First-principles data

We ran PBE0@PBE on a free-standing 2D crystal of Pb₂SSe (both in-plane lattice constants changed by +1.5%) (remark: doubtful) and found that its ionization potential is 5.1 eV.

We ran GGA-PBE on a sheet of SnS2 and found that its ionization potential is 6.8 eV.

We ran GGA-PBE on a free-standing 2D crystal of In₂Ga₂SSe₃ (both in-plane lattice constants changed by +4.8%) (remark: doubtful) and found that its ionization potential is 5.9 eV.

When a free-standing 2D crystal of InGaS₂ (at the lattice parameters of InGaSe₂) is calculated with GGA-PBEsol (remark: doubtful), the ionization potential is 6.2 eV.

We ran LDA on a free-standing 2D crystal of Sn₂S₃Se (both in-plane lattice constants changed by +3%) (remark: doubtful) and found that its ionization potential is 6.7 eV.

When a free-standing 2D crystal of BiSbTe₃ is calculated with GGA-PBE, the ionization potential is 5.1 eV.

When a free-standing 2D crystal of W₃S₄Se₂ is calculated with LDA (remark: doubtful), the ionization potential is 5.5 eV.

When a free-standing 2D crystal of Ge₂PBr (both in-plane lattice constants changed by -1%) is calculated with HSEsol, the ionization potential is 5.6 eV.